According to DFT-r2SCAN, a (111)-oriented Al16Pd7Zr6 surface in Fm-3m, #225 (top layer 3 Al, then Pd4Al2 and, on the other side, top layer 3 Zr, then 3 Al) has an average surface energy of the two slab faces of 1.71 J m-2 and a half the trace of the mean surface stress tensor (tensile positive) of 1.8 N/m.